Computed values

Compound  Space group  System  experiment  Theory  Remark  Result
Tl2O  R-3m  sheet, 4 layers  -  DFT (LDA)  -  cleavage energy 0.34 J/m²
Mo3S4TaTe4  Pm, monoclinic  Bi on the Te site (site 3 of 4), 1 of 8 replaced  -  PET-OMAD-S (machine-learned potential)  doubtful: it includes the strain energy of another functional's geometry  substitution energy 1.10 eV
Ca-Ag-Zn compound Ca3Ag2Zn  P4/mmm, tetragonal  (101) facet, 6.9 Å slab  -  DFT-PBEsol  -  WF 3.13 eV
SSeZr3  Cmcm, orthorhombic  -  -  DFT (LDA)  doubtful: it includes the strain energy of another functional's geometry  E_mix (ref. Zr3Se2 and Zr3S2, both I4/mmm) 19.34 meV atom⁻¹
BaIn2O4 (barium indium oxide)  Fd-3m, cubic  -  -  MACE-MPA-0 (machine-learned potential)  -  G_Hill 26.46 GPa; Young's modulus (Voigt–Reuss–Hill average) 72.93 GPa; second-order elastic constant C11 117.0 GPa; second-order elastic constant C12 91.00 GPa; second-order elastic constant C44 42.38 GPa; isotropic Poisson ratio (VRH) 0.378
Ga5Al2P7  R3m  neutral Ga vacancy (site 5 of 5), 42-atom cell  -  DFT (r2SCAN)  -  average nearest-neighbor outward relaxation at the defect site -0.127 Å; maximum atomic displacement in the host lattice 0.136 Å
CsNa2CuO2 (cesium sodium copper oxide)  Fmmm, orthorhombic  -  -  hybrid DFT (HSE06)  -  length of lattice vector a 6.505 Å; unit-cell parameter b 6.508 Å; density 4.224 g/cm3; nearest-neighbor distance averaged over all atoms 2.251 Å; average distance from Cu to its 2 nearest neighbors 1.806 Å
ScPdP  Pnma  (001) surface, 14.9 Å film  -  DFT (r2SCAN)  -  nearest-neighbor distance averaged over all atoms 2.513 Å; z_max − z_min of the slab's atomic positions 13.69 Å; shortest interatomic distance d_min 2.417 Å
Ag-Al compound AgAl  P4/mmm, tetragonal  (100) facet, 7.1 Å slab  -  DFT (r2SCAN)  -  surface energy γ 1.01 J/m²
ZrTe2 (zirconium telluride)  P63mc, hexagonal  As on the Te site (site 2 of 2), 1 of 16 replaced  -  DFT (LDA)  doubtful: it includes the strain energy of another functional's geometry  substitution energy 0.71 eV
NaBiF6  R-3  Mg substituting for Na, 1 in 4  -  r2SCAN+D3(BJ)  -  substitution energy -2.55 eV
Ag2CuSbSe4  I-42m, tetragonal  Mg on the Ag site, 1 of 8 replaced  -  r2SCAN+D4+SOC  -  electronic density of states near the Fermi level (within about 0.4 eV) 0.282 states/eV per atom
AsGa2In2Sb3  Amm2, orthorhombic  -  -  DFT (LDA)  doubtful: it includes the strain energy of another functional's geometry  heat of formation -0.10 eV/atom
Pt5Se8Te2  P-3m1  -  -  DFT (LDA)  -  electronic density of states near the Fermi level (within about 0.4 eV) 0.324 states/eV per atom
Al2Cu2SSe3  C2, monoclinic  -  -  hybrid DFT (HSE06)  -  length of lattice vector a 12.19 Å; unit-cell parameter b 5.568 Å; c lattice constant 5.555 Å; interaxial angle β in the conventional cell 116.7 deg
GeMg2O4  Fd-3m, cubic  Sr on the Mg site, 1 of 8 replaced  GeMg2O4 (spinel, Fd-3m): optical gap = 5.1 eV (film, spectroscopic ellipsometry)  DFT-PBEsol  -  calculated largest energy gap near the Fermi level 2.509 eV; calculated gap between the highest occupied and lowest unoccupied levels 2.509 eV
Cu4CrSe4  I-42m  neutral Cu-on-Se antisite, 36-atom cell, from the pure elements  -  DFT-PBEsol  -  E_form 3.12 eV
Y6AuSe5 (yttrium gold selenide)  C2/m, monoclinic  -  -  DFT-PBEsol  -  cell volume per atom 23.4 Å³ per atom
MnP-type PdSi  -  (110) facet, 8.7 Å slab  -  DFT (r2SCAN)  -  surface energy γ 1.40 J/m²
In2GaAl5N8 (indium gallium aluminum nitride)  Cm, monoclinic  neutral vacant N site (site 6 of 8), 32 atoms per supercell  -  DFT-PBEsol  doubtful: the moment doesn't fit the electron count, so bands are partly filled on this k-mesh  net spin magnetisation per cell 0.778 μB; maximum spin magnetic moment on a single atom 0.054 μB
Ir2InO6  P-31m  neutral He interstitial, 27-atom cell  -  DFT (r2SCAN)  -  maximum atomic displacement in the host lattice 0.057 Å
S5Se3Sn3W  Cm, monoclinic  neutral W antisite on the Se site (site 2 of 3), relative to the pure elements, supercell of 24 atoms  -  DFT (r2SCAN)  -  E_form 3.91 eV
CO5Ti4  P-1, triclinic  Hf on the Ti site (next to 1 C and 5 O), 1 of 12 replaced  -  PBEsol+DMFT  -  long-time d-shell moment in the paramagnet (maximum over sites) 0.141 μB; largest instantaneous d-electron local moment 1.404 μB
CoLaO6Po  P312, trigonal  -  -  PBEsol+SOC  -  calculated Eg 0.64 eV
Cs2H6Si  Fm-3m, cubic  -  -  DFT (r2SCAN)  -  heat of formation -0.29 eV/atom
BaAs3 (barium arsenide)  P21/c, monoclinic  (010) facet, 15.7 Å slab  -  HSEsol  -  calculated Eg 0.00 eV
As6Ga4In3P  Cm, monoclinic  -  -  hybrid DFT (HSE06)  -  calculated largest energy gap near the Fermi level 0.914 eV; calculated gap between the highest occupied and lowest unoccupied levels 0.914 eV
Sc2Ni12P7 (scandium nickel phosphide)  P-6, hexagonal  Hf on the Sc site (15-fold site), 1 of 4 replaced  -  DFT-PBEsol  -  electronic density of states near the Fermi level (within about 0.4 eV) 0.518 states/eV per atom
Pt-Zn-Al compound Pt4Zn3Al  C2/m, monoclinic  -  -  mBEEF  doubtful  electronic density of states near the Fermi level (within about 0.4 eV) 0.181 states/eV per atom
Pb2SSe2Sn  Imm2, orthorhombic  -  -  hybrid DFT (HSE06)  -  calculated Eg 0.33 eV
Ca-Y-Pt compound CaY3Pt8  P3m1, trigonal  neutral Y antisite on the Pt site (site 4 of 4), 36 atoms per supercell  -  MS-B86bl  -  electronic density of states near the Fermi level (within about 0.4 eV) 0.587 states/eV per atom
Ga2In3PSb4  R3m, rhombohedral  (11-20) facet, 4.4 Å slab  -  hybrid DFT (HSE06)  -  calculated Eg 1.78 eV